First-principles data

| crystal | symmetry | theory | result | measured |
|---|---|---|---|---|
| hexagonal La2O3 | - | DFT (LDA) | a-axis length 3.883 Å; unit cell dimension c 5.950 Å | a = 3.93, c = 6.11 Å (La2O3 type (D5_2)) |
| Ta5Ge3 | I4/mcm, #140 | rVV10 | a-axis length 6.703 Å; unit cell dimension c 12.172 Å | a = 6.6, c = 12.01 Å (α, tetragonal) |
| Tl2Cd2(SO4)3 | P213 | HSEsol | a-axis length 10.371 Å | a = 10.385 Å (langbeinite) |
| ThSi2-type BaGe2 | - | optB88-vdW | a-axis length 4.792 Å; unit cell dimension c 14.864 Å | a = 4.755, c = 14.73 Å (alpha-ThSi2 type, high-pressure phase, X-ray diffraction) |